First-principles data

Task: estimate the r2SCAN result for KC2N3 in P-6, No. 174 (no spin).
Answer: density 1.61 g/cm3 and energy of cohesion 5.32 eV atom⁻¹

Q: What does PBE give for Ba2NCl in R-3m, No. 166?
A: The atomic volume is 28 Å3/atom.

Q: What does r2SCAN+rVV10 give for FeNaSe2 in Pna2_1, No. 33?
A: The atomic volume is 24 Å3/atom.

Q: What does PBE give for CaNiSi in Pnma?
A: The net spin moment is 0.0 μB per atom.

Q: What does r2SCAN give for BiCdO2Br in P21/m?
A: The net spin moment is 0.0 μB per atom.

Task: estimate the an optimally tuned hybrid (PBE-based) result for beta-B2O3 in Cmc2_1, No. 36.
Answer: computed Eg,dir − Eg,fund (OT hybrid functional) 0.22 eV, tuned short-range exact-exchange admixture 37.9 % and mean-square spread of the Wannier orbital chosen for optimal tuning 0.77 Å²

Q: What does r2SCANh give for VLaNaO4 in P4/nmm, No. 129?
A: The net spin moment is 0.0 μB per atom.

Q: What does r2SCAN+D4 give for Pt5C2O2Cl10 in Cm, No. 8?
A: The atomic volume is 23 Å3/atom.

Q: What does DD-RSH-CAM with spin-orbit coupling give for chalcopyrite AlCuSe2?
A: The computed bandgap energy is 3.0 eV.
Experimentally, it has a band gap of 2.67 eV (chalcopyrite).

Task: estimate the r2SCAN result for Ta2CaN2 in R-3m, No. 166.
Answer: shear modulus G 152 GPa and elastic modulus 371 GPa

Q: What does r2SCAN+rVV10 give for IrSeBr in C2/m, No. 12?
A: The atomic volume is 23 Å3/atom.

Q: What does r2SCAN give for IrOs3Hf2Ge2 in P-4m2, No. 115?
A: The net spin moment is 0.0 μB per atom.